In4Ga2P3As3 in P3m1 by AM05 → E$_f$ -0.2 eV per atom
MgGe$_2$Zn$_4$O$_7$ in R3m by r2SCAN meta-GGA → E$_f$ -1.4 eV per atom